DFT results

When AuTaS$_{2}$ (P6$_{3}$/mmc) is calculated with r2SCAN, the compression modulus is 122 GPa.
When Y$_{4}$AuHg$_{3}$ (P4/mmm) is calculated with r2SCAN, the compression modulus is 78 GPa.
We ran r2SCAN on Mn3Ga (Pm-3m) and found that its compression modulus is 72 GPa.
When LuZnGa (P6$_{3}$mc) is calculated with r2SCAN, the compression modulus is 87 GPa.
We ran r2SCAN on Y$_{3}$ZrRh$_{4}$ (P4/mmm) and found that its compression modulus is 128 GPa.
When Er$_{2}$Be$_{6}$O$_{9}$ (C2) is calculated with PBE, the compression modulus is 149 GPa.
When BaZrSe3 (Pm-3m) is calculated with r2SCAN+rVV10, the compression modulus is 67 GPa.
When BaNiC$_{2}$ (Amm2) is calculated with r2SCAN+rVV10, the compression modulus is 99 GPa.